DFT results

We ran TM on a two-dimensional structure of monoclinic zirconium titanium tin telluride (Zr$_{2}$TiSnTe$_{8}$) (P2/m) (2-layer stack) and found that its DOS within ~0.2 eV of E$_{F}$ is 0.288 states/eV per atom. We ran HSE06 on a substitutional tin impurity at the arsenic site (site 3 of 5) in monoclinic Ga$_{6}$PAs$_{5}$ (Pm) (sublattice concentration 1/10) (remark: doubtful: it includes the strain energy of another functional's geometry) and found that its substitution energy E$_{sub}$ is 2.06 eV. We ran rVV10 on a two-dimensional structure of monoclinic PdN$_{2}$O$_{6}$ (P2$_{1}$/c) (2-layer stack) and found that its E$_{vac}$ − E$_{VBM}$ is 7.13 eV. We ran HSE06 on a substitutional iridium impurity at the nickel site in L12 Ni$_{3}$Sn (Ir doping level: 16.7%) and found that its DOS within ~0.4 eV of E$_{F}$ is 0.557 states/eV per atom. When a substitutional titanium impurity at the niobium site (site 1 of 3) in orthorhombic Nb$_{5}$WC$_{2}$N$_{4}$ (Imm2) (sublattice concentration 1/10) is calculated with PBEsol, the substitution energy E$_{sub}$ is -0.28 eV. When monoclinic mercury gallium selenide (HgGa$_{2}$Se$_{2}$) (C2/m) is calculated with r²SCAN (remark: doubtful), the electron effective mass m* is 0.28 m_e. When Au substituting for Cu in Ag3Cu (P4/nmm) (12.5% Au) is calculated with OFR2, the DOS within ~0.4 eV of E$_{F}$ is 0.297 states/eV per atom. When the (10-10) surface of InBiSe2 (R-3m) (8.5 Å film) is calculated with HISS+SOC, the electron work function is 4.19 eV. We ran r2SCAN+rVV10 on monoclinic NbW$_{3}$Se$_{4}$Te$_{4}$ (Pm) and found that its DOS within ~0.4 eV of E$_{F}$ is 0.347 states/eV per atom. We ran r²SCAN on a film with its surfaces parallel to the (100) planes of Pd-Au-Bi compound Pd$_{4}$Au$_{4}$Bi (thickness: approx. 9 Å, indexing: ordered cell) and found that its DOS within ~0.2 eV of E$_{F}$ is 0.488 states/eV per atom. When a substitutional tin impurity at the bismuth site in monoclinic barium silver bismuth selenide (BaAgBiSe$_{3}$) (P2$_{1}$/m) (sublattice concentration 1/4) is calculated with r²SCAN, the net spin magnetisation per cell is 0.993 μ_B and the maximum spin magnetic moment on a single atom is 0.191 μ_B. We ran HSE12 on Co substituting for Al in Nb4AlC3 (P63/mmc) (16.7% Co) and found that its DOS within ~0.4 eV of E$_{F}$ is 0.208 states/eV per atom, its spin polarisation near the Fermi level is -8.17 %, its net spin magnetisation per cell is 2.897 μ_B and its maximum spin magnetic moment on a single atom is 2.639 μ_B. When a substitutional oxygen impurity at the nitrogen site (site 2 of 4) in orthorhombic indium gallium aluminum nitride (InGa$_{3}$Al$_{2}$N$_{6}$) (Pmm2) (sublattice concentration 1/12) is calculated with MACE-MPA-0 (machine-learned potential), the substitution energy E$_{sub}$ is -2.30 eV. When a substitutional tellurium impurity at the selenium site in cubic Y$_{4}$AsSe$_{3}$ (Pm$\bar{3}$m) (sublattice concentration 1/12) is calculated with PET-MAD-S 1.6 (machine-learned potential), the substitution energy E$_{sub}$ is 1.24 eV. When the (110) surface plane of zircon scandium orthovanadate (film 7.2 angstroms in thickness) is calculated with vdW-DF3-opt2, the E$_{vac}$ − E$_{VBM}$ is 7.90 eV. We ran HSE06 on the (001) surface of NbCuSn (Pnma) (11.8 Å film) and found that its electron work function is 4.07 eV. When Au substituting for Ni (next to 3 Sb) in La2Ni2SbP (P-6m2) (1 in 8) is calculated with PBEsol, the substitution energy E$_{sub}$ is 0.23 eV. We ran SevenNet-0 (machine-learned potential) on Hf3PtAl3Ge2 (P-62m) and found that its B$_{0}$ is 113 GPa. We ran rVV10 on the (11$\bar{2}$0) surface plane of trigonal CaGeSeO$_{6}$ (P312) (film 9.8 angstroms in thickness) and found that its E$_{vac}$ − E$_{VBM}$ is 7.31 eV. When the (0001) surface plane of rhombohedral chromium nitride (Cr$_{3}$N$_{2}$) (R$\bar{3}$c) (film 9.4 angstroms in thickness) is calculated with r²SCAN, the electron work function is 5.64 eV. We ran PET-OMAD-S (machine-learned potential) on the (100) surface plane of monoclinic Sr-Pt-Zn compound Sr$_{2}$PtZn (P2$_{1}$/m) (film 5.8 angstroms in thickness) and found that its surface energy σ is 0.44 J/m2. When a neutral Fe vacancy (site 2 of 3) in Fe5Pt6Ni (Cmmm) (36-atom cell, from the pure elements) is calculated with PBEsol, the formation energy is 1.63 eV. We ran PBEsol on rhombohedral Rh-Co compound Rh$_{3}$Co$_{4}$ (R3m) and found that its frequency of the lowest Γ-point optical mode (negative values denote imaginary frequencies) is 63.74 1/cm. We ran HSE06 on rhombohedral Ti-Ta-Co-Cu compound TiTaCo$_{3}$Cu (R3m) and found that its DOS within ~0.4 eV of E$_{F}$ is 0.621 states/eV per atom. When a neutral nitrogen-on-carbon antisite in cubic HfZr$_{3}$CN$_{3}$ (Pm$\bar{3}$m) (supercell size: 32 atoms) is calculated with r²SCAN, the DOS within ~0.4 eV of E$_{F}$ is 0.300 states/eV per atom. When the (110) surface plane of tetragonal Ir-Pt-Ga compound Ir$_{3}$PtGa$_{4}$ (P4/mmm) (film 6.2 angstroms in thickness) is calculated with r²SCAN, the DOS within ~0.2 eV of E$_{F}$ is 0.637 states/eV per atom. When rhombohedral Ba-Cu compound BaCu (R$\bar{3}$m) is calculated with SevenNet-l3i5 (machine-learned potential), the atomic volume is 36.4 Å3/atom. When the (100) surface plane of orthorhombic gallium aluminum arsenide (GaAl$_{2}$As$_{3}$) (Pmn2$_{1}$) (film 4.0 angstroms in thickness) is calculated with HISS, the electron affinity is 3.48 eV. When the (100) surface plane of orthorhombic titanium monoboride (Cmcm) (film 4.9 angstroms in thickness) is calculated with PBEsol, the surface energy σ is 3.54 J/m2. When monoclinic niobium tin telluride (Nb$_{2}$SnTe$_{6}$) (C2/m) is calculated with r2SCAN+rVV10, the B$_{0}$ is 32 GPa. We ran PBEsol on the (100) surface plane of tetragonal yttrium nickel zinc silicide (YNiZnSi$_{2}$) (I$\bar{4}$m2) (film 7.8 angstroms in thickness) and found that its surface energy σ is 1.76 J/m2. We ran PET-OMat-S (machine-learned potential) on a substitutional antimony impurity at the germanium site in hexagonal dinickel germanide (P6$_{3}$/mmc) (sublattice concentration 1/12) and found that its substitution energy E$_{sub}$ is 0.79 eV.